Calculated properties

Task: estimate the r²SCAN result for WC-type molybdenum phosphide (+3% shear strain between [0001] and [11-20]).
Answer: mean NN distance 2.422 Å, smallest first-neighbour distance of molybdenum 2.422 Å and first-shell Mo bond distance (max.) 2.485 Å

Q: What does LDA give for ZnHgMgS3 (space group #156)?
A: The me* is 0.12 m_e.

Q: What does PET-OMat-S (machine-learned potential) give for Zr2PdAu (space group Fm-3m)?
A: The formation energy from the elements is -0.53 eV per atom.

Q: What does revTPSS give for HfTiP (space group P-62m)?
A: The formation energy from the elements is -1.19 eV per atom.